Task: estimate the HISS result for Fe_Ga defect near the interface between amorphous SiO2 and the amorphous InGaZnO4 beneath it (a-InGaZnO4 side of interface 1, d = 2.6 Å) (remark: one site in one model; shallow levels aren't counted).
Answer: stable charge state q at E_F = E_V (amorphous InGaZnO4) 2 e and equilibrium defect charge in the n-type limit, E_F = E_C of amorphous InGaZnO4 0.00 e

Q: What does DFT (r2SCAN) give for O_i point defect near the interface of a-HfO2 on a-InGaZnO4 (0.8 Å from interface 2 inside amorphous HfO2, coordinated by 1 Hf + 1 In + 1 O in the 0 charge state and by 3 Hf + 1 In in the -2 state) (remark: one site in one model; shallow levels aren't counted)?
A: The stable charge state q at E_F = E_V (amorphous InGaZnO4) is 0.00 e and the equilibrium defect charge in the n-type limit, E_F = E_C of amorphous InGaZnO4 is -2 e.